Simulation summary

cubic rocksalt (B1) Al0.83Sc0.17N with 4.17% lanthanum substitution on the cation sublattice, stress-free, Al38Sc8La2N48 SQS supercell, one configuration by HSE06 on r²SCAN+rVV10 geometries (remark: not checked against measurements) => valence band edge relative to the wurtzite VBM, with levels aligned at the anions 1.06 eV, E_CBM − E_CBM(wurtzite), aligned at the anions -0.49 eV
cubic rocksalt (B1) ZnO with 66.7% magnesium substitution on the cation sublattice, stress-free, Mg32Zn16O48 SQS supercell, one configuration by HSE06 on r²SCAN+rVV10 geometries (remark: not checked against measurements) => valence band edge relative to the wurtzite VBM, with levels aligned at the anions 0.60 eV, E_CBM − E_CBM(wurtzite), aligned at the anions 1.04 eV
NaCl-type Al0.75Sc0.25N with magnesium substituting for 12.5% of the cations and charge-balancing vacancies at 4.17% of the nitrogen positions, stress-free, Al30Sc12Mg6N46 SQS supercell, one configuration by HSE06 on r²SCAN+rVV10 geometries (remark: not checked against measurements) => valence band edge relative to the wurtzite VBM, with levels aligned at the anions 0.76 eV, E_CBM − E_CBM(wurtzite), aligned at the anions 0.25 eV
zinc blende GaN with Gd on 16.7% of the cation sites, stress-free, one quasi-random Ga40Gd8N48 cell by HSE06 on r²SCAN+rVV10 geometries (remark: not checked against measurements; 4f levels left out) => valence band edge relative to the wurtzite VBM, with levels aligned at the anions -0.02 eV, E_CBM − E_CBM(wurtzite), aligned at the anions -0.11 eV
Mg/Si co-doped rocksalt GaN with 4.17% Mg and 4.17% Si on the cation sites, stress-free, Ga44Mg2Si2N48 SQS supercell, one configuration by HSE06 on r²SCAN+rVV10 geometries (remark: not checked against measurements) => valence band edge relative to the wurtzite VBM, with levels aligned at the anions 0.12 eV, E_CBM − E_CBM(wurtzite), aligned at the anions -1.20 eV
rock salt AlN with Dy on 33.3% of the cation sites, stress-free, one quasi-random Al32Dy16N48 cell by HSE06 on r²SCAN+rVV10 geometries (remark: not checked against measurements; 4f levels left out) => valence band edge relative to the wurtzite VBM, with levels aligned at the anions 0.66 eV, E_CBM − E_CBM(wurtzite), aligned at the anions -0.52 eV
layered hexagonal Al0.75Sc0.25N (layers constrained to be planar) co-doped with 2.08% Zn on the cation sublattice and 2.08% O on the anion sublattice, stress-free, Al35Sc12ZnN47O SQS supercell, one configuration by HSE06 on r²SCAN+rVV10 geometries (remark: not checked against measurements) => valence band edge relative to the wurtzite VBM, with levels aligned at the anions 1.19 eV, E_CBM − E_CBM(wurtzite), aligned at the anions -0.43 eV
h-BN-like Al0.67Sc0.33N with 16.7% Y substitution on the cation sublattice, layers constrained to be planar, stress-free, Al24Sc16Y8N48 SQS supercell, one configuration by HSE06 on r²SCAN+rVV10 geometries (remark: not checked against measurements) => valence band edge relative to the wurtzite VBM, with levels aligned at the anions 1.16 eV, E_CBM − E_CBM(wurtzite), aligned at the anions -0.68 eV
layered hexagonal (held flat) GaN with Dy on 33.3% of the cation sites, stress-free, one quasi-random Ga32Dy16N48 cell by HSE06 on r²SCAN+rVV10 geometries (remark: not checked against measurements; 4f levels left out) => valence band edge relative to the wurtzite VBM, with levels aligned at the anions 0.75 eV, E_CBM − E_CBM(wurtzite), aligned at the anions -0.10 eV
rock-salt Zn0.67Mg0.33O with 8.33% Y substitution and 4.17% compensating cation vacancies (both per cation site), stress-free, Zn26Mg16Y4O48 SQS supercell, one configuration by HSE06 on r²SCAN+rVV10 geometries (remark: not checked against measurements) => valence band edge relative to the wurtzite VBM, with levels aligned at the anions 0.12 eV, E_CBM − E_CBM(wurtzite), aligned at the anions 0.68 eV
zincblende AlN with 25% La cation substitution, stress-free, Al36La12N48 SQS supercell, one configuration by HSE06 on r²SCAN+rVV10 geometries (remark: not checked against measurements) => valence band edge relative to the wurtzite VBM, with levels aligned at the anions -0.12 eV, E_CBM − E_CBM(wurtzite), aligned at the anions -0.26 eV
cubic rocksalt (B1) ZnO with 25% strontium substitution on the cation sublattice, stress-free, Zn36Sr12O48 SQS supercell, one configuration by HSE06 on r²SCAN+rVV10 geometries (remark: not checked against measurements) => valence band edge relative to the wurtzite VBM, with levels aligned at the anions 0.13 eV, E_CBM − E_CBM(wurtzite), aligned at the anions 0.25 eV